First-principles data

Within LDA, tetragonal Rb3BrI2 (P4/mmm, No. 123) is found to have a minimum optical phonon frequency ω_min at the Γ point (imaginary modes negative) of 33.19 cm^-1.
tetragonal ScNbC2 (P4/mmm, No. 123) was studied in PBE, where its minimum optical phonon frequency ω_min at the Γ point (imaginary modes negative) equals 181.5 cm^-1.
orthorhombic Hf2ZrNbO8 (C222, No. 21) was studied in MACE-MPA-0 (machine-learned potential), where its minimum optical phonon frequency ω_min at the Γ point (imaginary modes negative) equals 83.16 cm^-1.
Within PBEsol, GaAlP2 (P3m1) is found to have a minimum optical phonon frequency ω_min at the Γ point (imaginary modes negative) of 85.78 cm^-1, a mean high-frequency relative permittivity of 9.447 and a directionally averaged long-wavelength refractive index of 3.074.
monoclinic Nb2TiVO8 (C2/m, No. 12) was studied in PET-OMat-S (machine-learned potential), where its minimum optical phonon frequency ω_min at the Γ point (imaginary modes negative) equals -88.24 cm^-1.
Within PET-OMat-S+D3(BJ) (machine-learned potential), monoclinic PSeS (C2/m, No. 12) is found to have a minimum optical phonon frequency ω_min at the Γ point (imaginary modes negative) of -214.2 cm^-1.
fct FePt was studied in MACE-MPA-0 (machine-learned potential), where its minimum optical phonon frequency ω_min at the Γ point (imaginary modes negative) equals 146.1 cm^-1.
cubic Li2O (Fm-3m, No. 225) (+2.4% biaxial strain in the (110) plane) was studied in PET-MAD-S 1.6 (machine-learned potential), where its minimum optical phonon frequency ω_min at the Γ point (imaginary modes negative) equals 399.4 cm^-1.
orthorhombic ErHf2Zr (Pmm2, No. 25) was studied in PET-OMat-S (machine-learned potential), where its minimum optical phonon frequency ω_min at the Γ point (imaginary modes negative) equals 76.45 cm^-1.
Within PBE, cubic perovskite BaSnO3 (+1.2% biaxial strain in the (110) plane) is found to have a minimum optical phonon frequency ω_min at the Γ point (imaginary modes negative) of 107.0 cm^-1.
trigonal Ga2AlN3 (P3m1, No. 156) (+3% uniaxial strain along [11-20], other dimensions held) was studied in LDA, where its minimum optical phonon frequency ω_min at the Γ point (imaginary modes negative) equals 124.8 cm^-1, its mean high-frequency relative permittivity equals 5.388 and its directionally averaged long-wavelength refractive index equals 2.321.
CsSnI2Br perovskite (P4/mmm, No. 123) (+1.5% uniaxial strain along [100]) was studied in PBEsol, where its minimum optical phonon frequency ω_min at the Γ point (imaginary modes negative) equals -72.24 cm^-1.
Within EAM (force field), Pt2Cu3Al5 (P4/mmm) (remark: doubtful: it relaxed to a cell whose proportions differ from the given one's by over 8%) is found to have a minimum optical phonon frequency ω_min at the Γ point (imaginary modes negative) of 54.95 cm^-1.
trigonal NbWC (P3m1, No. 156) was studied in PBEsol, where its minimum optical phonon frequency ω_min at the Γ point (imaginary modes negative) equals 167.8 cm^-1.
HT-LiCoO2 was studied in r2SCAN, where its minimum optical phonon frequency ω_min at the Γ point (imaginary modes negative) equals 248.1 cm^-1, its mean high-frequency relative permittivity equals 6.034 and its directionally averaged long-wavelength refractive index equals 2.457.
Within MACE-MPA-0 (machine-learned potential), orthorhombic Mn3Co2NiPb6 (Cmmm, No. 65) is found to have a minimum optical phonon frequency ω_min at the Γ point (imaginary modes negative) of 36.76 cm^-1.